r²SCAN+rVV10 predicts that C2/m As2Te3(100) on R-3 ZnPdF6(0001) has a work of separation of 0.930 J/m², a shortest distance across of 1.93 Å and an interface dipole of -3.94 eV.
r²SCAN+rVV10 predicts that Cmcm NiB(010) on Fm-3m Au(100) has a work of separation of 3.23 J/m², a shortest distance across of 2.33 Å and a contact potential of 0.0206 eV.
r²SCAN+rVV10 gives hexagonal niobium nitride (10-10) on tetragonal AgIn5Se8(001) (remark: this method failed a lab check: work of separation) a work of separation of 0.458 J/m².
HSE06 + spin-orbit coupling gives In0.5Ga0.5As/In0.625Al0.375As on InP(001) an electron barrier from the first layer into the second of 0.335 eV, a hole barrier from the first layer into the second of 0.162 eV, a calculated first layer's gap of 0.652 eV and a calculated second layer's gap of 1.15 eV.
r2SCAN meta-GGA gives orthorhombic TiTaSi (titanium tantalum silicide) (Fddd, #70) a magnetic moment of 0.00 μB per atom.
r²SCAN+rVV10 with HSE06 band edges predicts that a bilayer with tungsten diselenide on top of hafnium nitride iodide has an electron barrier from the lower sheet into the upper of 0.349 eV.
r²SCAN+rVV10 gives P-3m1 HfTe2(0001) on R-3c LaAlO3(0001) (remark: this method failed a lab check: work of separation) a work of separation of 0.301 J/m².
r2SCAN meta-GGA gives scandium on top of In2AsP(110) an interface energy of -3.84 J/m².
an estimate of the branch point (r²SCAN) gives chalcopyrite MgSnP2 a height of the branch point above the valence-band top of 0.70 eV.
a dielectric-dependent hybrid + spin-orbit coupling predicts that the SrxCa1−xTiO3 (x = 0.5)/KTaxSb1−xO3 (x = 0.5) heterojunction on a (001) KTa0.5Sb0.5O3 substrate has a hole barrier from the first layer into the second of 0.760 eV, a calculated first layer's gap of 3.61 eV and a calculated second layer's gap of 5.05 eV.
r²SCAN+rVV10 with HSE06 band edges predicts that I4/mmm Tb2O2Te(101) on Fd-3m Si(100), fit 4 (remark: 4f levels left out) has a valence offset (film less substrate) of -0.846 eV and a conduction offset (film less substrate) of -0.197 eV.
r²SCAN+rVV10 predicts that B1 magnesium oxide (100) on cuprite cuprous oxide (110) has a shortest distance across of 2.10 Å.